Simulation summary

compound, system, theory, remark, result
perovskite SrHfO3 supercell of 8 formula units with 2 Hf replaced by Ga and 1 O removed, "lowest arrangement found, stress-free, space group Amm2", r2SCAN+rVV10, not checked against measurements, normalised weight w_O at the valence band edge 0.97; relative contribution of O orbitals to the CB edge 0.32; relative contribution of Ga orbitals to the CB edge 0.27; relative contribution of Hf orbitals to the CB edge 0.26; relative contribution of Sr orbitals to the CB edge 0.15
VOBr2 + Br⁻ channel of DEA to gaseous VOBr3, -, r2SCAN-D4//ωB97X-D3(BJ), not checked against measurements, thermodynamic threshold energy at 0 K -0.25 eV
α-Al2O3, "substitutional Sr impurity at the Al site (Sr_Al), chemical potentials referenced to the elemental phases", rev-vdW-DF2 with HSE06 band edges, not converged with the cell's size; not checked against measurements, formation energy with the Fermi level at midgap 4.61 eV; lowest-formation-energy charge state at midgap -1 e
gas-phase reaction SiMe3(CF3) → SiMe3 + CF3, -, a collision-limit estimate on ωB97M(2)//PBE0-D3(BJ), not checked against measurements, log10 of the upper limit to the high-pressure-limit rate constant (s⁻¹) at 200 °C -24.3; log10 of the upper limit to the high-pressure-limit rate constant (s⁻¹) at 300 °C -16.7; log10 of the upper limit to the high-pressure-limit rate constant (s⁻¹) at 400 °C -11.3
O at an interstitial site in amorphous In-Zn oxide (In:Zn = 1:3 at. ratio), "charge 0, as a peroxide ion, with O bonded to Zn at 1.98 Å, In at 2.13 Å, and O bonded to Zn at 1.95 Å, Zn at 2.16 Å, Zn at 2.19 Å", DFT (r2SCAN), a learned potential made the glass, d(O–O) 1.492 Å; highest harmonic vibrational frequency of the defect atoms (host fixed) 847 cm^-1; mean atoms-in-molecules (AIM) charge of that oxygen -0.71 e
bare NiAl(110) surface, "Cl atom (bonded to Al and 2 Ni of the surface) of reacted MoOCl4 (split into Cl3MoO (on Al and Ni) and Cl (on Al and Ni)), adsorption density 1.08 nm⁻²", r2SCAN ΔSCF on r2SCAN+rVV10 geometries, "its lab check passed, but had no case like this; other products may be lower", Fermi-referenced Cl 2p3/2 XPS binding energy calibrated to a single measured peak 198.92 eV
zinc-blende SiGe, "interstitial H atom (H_i), ordered alloy, total magnetic moment 0 μB for q = +1 and 1 μB for q = 0, metastable configuration for q = 0", hybrid DFT (HSE06), one charge is never the lowest (negative U); such values missed their lab check, "reorganization energy in charge state +1, from the optimized geometry of charge state 0 0.08 eV; Huang–Rhys factor on the q = +1 potential energy surface, starting from the q = 0 structure 3.3; 1D effective phonon energy ħΩ, charge +1, +1/0 CCD 23 meV; reorganization energy in charge state 0, from the optimized geometry of charge state +1 0.06 eV; Huang–Rhys factor on the q = 0 potential energy surface, starting from the q = +1 structure 3.1; 1D effective phonon energy ħΩ, charge 0, +1/0 CCD 19 meV"
the second intermediate in the aqueous cleavage of the Si-N bond of SiF3-N(SiH3)2 (a cluster model of silicon nitride) by HO2⁻ (keeping its O-O bond), "3 further explicit waters, etchant at 1 mol/L, associative path; at this point: adduct", ωB97M-V/SMD//B3LYP-D4, -, WBI of the Si–N bond to the leaving group 0.61; charge of the central Si in Knizia's intrinsic atomic orbital scheme 1.89 e; net atomic charge of the leaving N from IAO population analysis -1.33 e